Task: estimate the rev-vdW-DF2 result for the reaction Mo(CO)6* → Mo(CO)5* + CO* on Mo(321) precovered with 10.8 H per nm² (1.67 nm² cell) (remark: the saddle has no imaginary mode on a rigid slab).
Answer: Mo-C distance in the transition state (breaking bond) 2.56 Å, net Bader charge on the adsorbate in the transition state -3.42 e and zero-point correction to the forward barrier -0.01 eV